V6CrGe in Pm-3, +1.2% uniaxial strain along [001] by r²SCAN -> density 6.812 g/cm³, mean nearest-neighbour distance 2.369 angstrom, minimum first-shell distance around V 2.268 angstrom, maximum first-shell bond length around vanadium 2.905 angstrom, mean transverse strain ε_trans -0.317 %
tetragonal GeTiO₃ in No. 99, constrained to the GeZrO₃ lattice by sX-LDA -> computed direct gap Eg,dir 3.852 eV, median ħω of optical transitions 7.266 eV